First-principles data

r²SCAN gives a suspended (101)-oriented film, 1.19 nm in thickness, of MoSi2 (I4/mmm) (12-atomic-layer slab, Si-terminated on both sides, unrelaxed spacing of 0.99 Å to the subsurface Mo layer, ordered O adlayer (7.4 atoms/nm²) on the top surface, T = 300 K, transport along [010], projected onto atomic spheres) a share of the ballistic conductance (on the adsorbed O) of 6.2 %, a share of the ballistic conductance (layer 1 from the top, Si) of 2.2 %, a share of the ballistic conductance (layer 2 from the top, Mo) of 28.9 %, a share of the ballistic conductance (layer 3 from the top, Si) of 0.9 %, a share of the ballistic conductance (layer 4 from the top, Si) of 1.7 % and a share of the ballistic conductance (layer 5 from the top, Mo) of 15.1 %.

r²SCAN gives a freestanding [100]-oriented nanowire, 1.3 nm in diameter, of HfSi2 (Cmcm) (30-atom Hf10Si20 repeat unit, axial transport at 300 K, atomic-sphere projection) (remark: partly reconstructed from the ideal cut) a share of the ballistic conductance (on the undercoordinated atoms) of 70.0 %.

r²SCAN predicts that a free-standing 1.94 nm diameter [110] nanowire of NiAl (Pm-3m) (102 atoms per repeat, as Al51Ni51, 300 K, current along the wire, by projection on atomic spheres) has a share of the ballistic conductance (on the undercoordinated atoms) of 44.0 %.